trigonal MoTi2Se2Te4 [P3m1] by vdW-DF-C09 → D(E) averaged from about 0.2 eV below to about 0.2 eV above EF 0.544 states/eV per atom
tetragonal InZnCo2Ir2Hf2 [P-4m2] by PBEsol → D(E) averaged from about 0.2 eV below to about 0.2 eV above EF 0.376 states/eV per atom, degree of spin polarisation around EF 67.17 %, largest local magnetic moment (spin contribution) 0.614 μ_B